When the (001) surface plane of PdAu (P2/m) (slab thickness = 4.6 Å) is calculated with DFT-PBEsol, the γ_surf is 1.37 J/m^2.
When the (100) surface of Na3PSe4 (P-421c) (11.0 Å film) is calculated with DFT-PBE, the γ_surf is 0.21 J/m^2.
We ran PBE+D3 on the (112̄0) surface plane of GaBAsSb (R3m) (slab thickness = 3.8 Å) (remark: doubtful: it includes the strain energy of another functional's geometry) and found that its γ_surf is 0.73 J/m^2.
When the (112̄0) surface plane of LiBiO₃ (lithium bismuthate) (R3̄c) (slab thickness = 5.5 Å) is calculated with DFT-r2SCAN (remark: doubtful: it includes the strain energy of another functional's geometry), the γ_surf is 1.13 J/m^2.
When the (100) surface plane of NiCu₆ (C2/m) (slab thickness = 4.1 Å) is calculated with DFT-PBEsol, the γ_surf is 1.84 J/m^2.
When the (112̄0) surface plane of CuCrS₂ (copper chromium disulfide) (R3m) (slab thickness = 5.2 Å) is calculated with SevenNet-l3i5 (machine-learned potential), the γ_surf is 0.52 J/m^2.
We ran vdW-DF-cx on the (112̄0) surface plane of Al₃N₂As (P3m1) (slab thickness = 9.8 Å) (remark: doubtful: it includes the strain energy of another functional's geometry) and found that its γ_surf is 0.66 J/m^2.
We ran DFT-PBE on the (112̄0) surface plane of NbTaC (P3m1) (slab thickness = 4.7 Å) and found that its γ_surf is 3.16 J/m^2.
When the (100) surface plane of Ti₂PtPdSi₂ (Pmn2₁) (slab thickness = 3.8 Å) is calculated with DFT-PBE, the γ_surf is 1.98 J/m^2.
When the (001) surface plane of PdSi (palladium monosilicide) (P2₁3) (slab thickness = 7.3 Å) is calculated with DFT-PBE, the γ_surf is 0.56 J/m^2.
When the (110) surface plane of TiNbC₂ (P4/mmm) (slab thickness = 4.4 Å) is calculated with PET-OMAD-S (machine-learned potential), the γ_surf is 1.83 J/m^2.
We ran DFT-PBE on the (001) surface plane of η-AuSn₄ (Ccce) (slab thickness = 6.6 Å) and found that its γ_surf is 0.40 J/m^2.
When the (010) surface plane of In₅GaAs₆ (Cm) (slab thickness = 19.5 Å) is calculated with DFT-r2SCAN (remark: doubtful: it includes the strain energy of another functional's geometry), the γ_surf is 0.58 J/m^2.
We ran PET-OMat-S (machine-learned potential) on the (112̄0) surface plane of Ag₂CuAl (P3m1) (slab thickness = 4.2 Å) and found that its γ_surf is 1.06 J/m^2.
When the (001) surface plane of TiNiSi (P4/nmm) (slab thickness = 12.4 Å) is calculated with MACE-MPA-0 (machine-learned potential), the γ_surf is 1.96 J/m^2.
When the (110) surface plane of MnCoPdNi (Pmm2) (slab thickness = 6.4 Å) is calculated with revPBE (remark: doubtful: it includes the strain energy of another functional's geometry), the γ_surf is 1.66 J/m^2.